Calculated properties

CSe<sub>2</sub> [Pa-3, #205] / PET-OMat-S+D3(BJ) (machine-learned potential) / Voigt–Reuss–Hill shear modulus: 1.86 GPa / Young's modulus (Voigt–Reuss–Hill average): 5.20 GPa / C<sub>11</sub>: 10.58 GPa / C<sub>12</sub>: 7.75 GPa / C<sub>44</sub>: 2.23 GPa / ν (Hill average): 0.400
BiNiAu<sub>5</sub> [P4/mmm, #123] / DFT-LDA (remark: doubtful) / Voigt–Reuss–Hill shear modulus: 27.00 GPa / Young's modulus (Voigt–Reuss–Hill average): 76.00 GPa / ν (Hill average): 0.408
Mo<sub>4</sub>Ta<sub>3</sub> [I4/mmm, #139] / EAM (force field) / Voigt–Reuss–Hill shear modulus: 92.52 GPa / Young's modulus (Voigt–Reuss–Hill average): 244.1 GPa / C<sub>11</sub>: 330.9 GPa / C<sub>12</sub>: 171.4 GPa / C<sub>13</sub>: 170.3 GPa / C<sub>33</sub>: 337.7 GPa
VTi5ZrN7 [R3m] / SevenNet-l3i5 (machine-learned potential) / Voigt–Reuss–Hill shear modulus: 119.4 GPa / Young's modulus (Voigt–Reuss–Hill average): 314.6 GPa / C<sub>11</sub>: 436.6 GPa / C<sub>12</sub>: 212.3 GPa / C<sub>13</sub>: 214.5 GPa / C<sub>33</sub>: 419.4 GPa
Cu<sub>2</sub>PbSr<sub>3</sub>O<sub>6</sub> [P-1, #2], ordered P-1 structure with 44% unlike-atom pairs / SevenNet-l3i5 (machine-learned potential) / Voigt–Reuss–Hill shear modulus: 44.25 GPa / Young's modulus (Voigt–Reuss–Hill average): 114.8 GPa / ω<sub>max</sub>(Γ) of the simulation cell: 494.9 cm-1 / energy relative to the C2 ordering: 0.621 meV atom⁻¹ / ν (Hill average): 0.297 / speed of sound (longitudinal, polycrystalline): 4.899 km/s
Zn<sub>5</sub>Au [F-43m, #216] / PET-MAD-S 1.6 (machine-learned potential) / Voigt–Reuss–Hill shear modulus: 24.93 GPa / Young's modulus (Voigt–Reuss–Hill average): 68.71 GPa / ΔE relative to Cmmm: 46.37 meV atom⁻¹ / ν (Hill average): 0.378 / speed of sound (longitudinal, polycrystalline): 3.601 km/s / transverse elastic wave velocity in the polycrystal: 1.594 km/s
CaSnZn2O4 [P2/m] / MACE-MPA-0 (machine-learned potential) / Voigt–Reuss–Hill shear modulus: 23.77 GPa / Young's modulus (Voigt–Reuss–Hill average): 66.68 GPa / ν (Hill average): 0.403 / speed of sound (longitudinal, polycrystalline): 5.026 km/s / transverse elastic wave velocity in the polycrystal: 2.027 km/s / Debye characteristic temperature from elastic data: 293.1 K
AgPdSn [F-43m], on the lattice of AgAuSn / PET-OMat-S (machine-learned potential) / Voigt–Reuss–Hill shear modulus: 6.94 GPa / Young's modulus (Voigt–Reuss–Hill average): 20.00 GPa / C<sub>11</sub>: 65.16 GPa / C<sub>12</sub>: 52.45 GPa / C<sub>44</sub>: 7.36 GPa / ν (Hill average): 0.441
AlNiCu [P3m1, #156] / PET-OMat-S (machine-learned potential) / Voigt–Reuss–Hill shear modulus: 52.87 GPa / Young's modulus (Voigt–Reuss–Hill average): 140.0 GPa / C<sub>11</sub>: 191.4 GPa / C<sub>12</sub>: 98.38 GPa / C<sub>13</sub>: 92.02 GPa / C<sub>33</sub>: 247.5 GPa
HgAs<sub>2</sub> [Pna2<sub>1</sub>, #33] / DFT (PBEsol) / Voigt–Reuss–Hill shear modulus: 20.20 GPa / Young's modulus (Voigt–Reuss–Hill average): 53.24 GPa / ν (Hill average): 0.318 / speed of sound (longitudinal, polycrystalline): 3.255 km/s / transverse elastic wave velocity in the polycrystal: 1.681 km/s
Hf2Co3Si4 [P-3m1] / PET-OMat-S (machine-learned potential) / Voigt–Reuss–Hill shear modulus: 40.22 GPa / Young's modulus (Voigt–Reuss–Hill average): 110.1 GPa / C<sub>11</sub>: 192.7 GPa / C<sub>12</sub>: 97.09 GPa / C<sub>13</sub>: 125.2 GPa / C<sub>33</sub>: 179.0 GPa
PtNa<sub>2</sub>O<sub>3</sub> [C2/m, #12] / DFT (PBEsol) / Voigt–Reuss–Hill shear modulus: 55.22 GPa / Young's modulus (Voigt–Reuss–Hill average): 140.9 GPa / ν (Hill average): 0.276 / speed of sound (longitudinal, polycrystalline): 5.010 km/s / transverse elastic wave velocity in the polycrystal: 2.787 km/s
B3Al3As2Sb4 [P3m1] / PET-OMAD-S (machine-learned potential) / Voigt–Reuss–Hill shear modulus: 26.87 GPa / Young's modulus (Voigt–Reuss–Hill average): 71.05 GPa / C<sub>11</sub>: 86.36 GPa / C<sub>12</sub>: 43.87 GPa / C<sub>13</sub>: 48.68 GPa / C<sub>33</sub>: 174.1 GPa
Ag<sub>4</sub>Pt<sub>5</sub>Rh [P4/mmm, #123] / MACE-MPA-0 (machine-learned potential) / Voigt–Reuss–Hill shear modulus: 52.67 GPa / Young's modulus (Voigt–Reuss–Hill average): 141.8 GPa / C<sub>11</sub>: 286.0 GPa / C<sub>12</sub>: 70.12 GPa / C<sub>13</sub>: 120.2 GPa / C<sub>33</sub>: 192.2 GPa
Rb2ScSbS4 [P2/m] / r2SCAN meta-GGA / Voigt–Reuss–Hill shear modulus: 29.13 GPa / Young's modulus (Voigt–Reuss–Hill average): 72.66 GPa / ν (Hill average): 0.247 / speed of sound (longitudinal, polycrystalline): 4.827 km/s / transverse elastic wave velocity in the polycrystal: 2.797 km/s
CsHAs2MoO9 [P21/c] / r2SCAN meta-GGA / Voigt–Reuss–Hill shear modulus: 10.79 GPa / Young's modulus (Voigt–Reuss–Hill average): 27.49 GPa / ν (Hill average): 0.273 / speed of sound (longitudinal, polycrystalline): 3.033 km/s / transverse elastic wave velocity in the polycrystal: 1.694 km/s / Debye characteristic temperature from elastic data: 220.5 K